Simulation summary

- ordered Si0.5Ge0.5C(100) surface in P-4m2, No. 115, 4.7 Å film, hydrogen-capped: PBEsol E_vac − E_VBM 4.9 eV
- cotunnite (plumbous chloride) in Pnma, No. 62, (010) face, 4.5 Å film: HSE06@PBE electron affinity (EA) 3.7 eV
- L10 CoNi in P4/mmm, (110) surface, 8.6 Å film: LDA magnetic moment per atom 1.2 μB per atom
- GeSiN2O in Cm, No. 8, Ga dopant on a Si site, 1 in 6: WC net magnetic moment of the simulation cell (spin only) 0.999 μ_B, largest atomic spin magnetic moment 0.236 μ_B
- iron palladium (FePd) in R-3m, No. 166: PBE density of electronic states g(E) within roughly 0.2 eV on either side of the Fermi level 0.910 states/eV per atom, average electron speed at the Fermi level 3.726 10⁵ m/s, spin polarisation near the Fermi level -68.78 %, largest atomic spin magnetic moment 2.959 μ_B [experiment: FePd (P4/mmm): ordered moment = 2.9 μB (for Fe, neutron diffraction)]
- WMo2S6 in Cm, sheet, 2 layers: PBEsol (remark: doubtful) electron affinity (EA) 4.3 eV
- Co3O4 in Fd-3m, neutral N interstitial, 28-atom cell: PBE max. displacement of host atoms 0.792 Å
- Hf2CN(10-10) surface in P-3m1, No. 164, 8.2 Å film: r2SCAN (remark: doubtful: it includes the strain energy of another functional's geometry) specific surface energy 2.7 J/m2
- rock-salt lead monoselenide(001) surface in Fm-3m, No. 225, 9.3 Å film: LDA E_vac − E_VBM 4.6 eV
- Hf2ZrSe6 in C2/m, No. 12, ultrathin sheet, 3 layers: PBE+D3(BJ) electron affinity (EA) 5.1 eV
- Ti4VN5 in Immm, No. 71: r2SCAN density of electronic states g(E) within roughly 0.2 eV on either side of the Fermi level 0.513 states/eV per atom
- copper monoxide (CuO) in P4_2/mmc, No. 131: PBEsol+D3(BJ) density of electronic states g(E) within roughly 0.4 eV on either side of the Fermi level 0.568 states/eV per atom